Within BEEF-vdW on rev-vdW-DF2 geometries, an ordered monolayer of the carboxylic acid C7H6O2 (R-COOH → RCOO* + ½ H2, R = phenyl) on unmodified cobalt (0001) (3.17 molecules per nm², 1 per cell) (remark: not checked against measurements; uncertain by about 0.2 μB) is found to have a change in slab spin moment due to the molecular overlayer (ferromagnetic state) of 0.0 μB per molecule.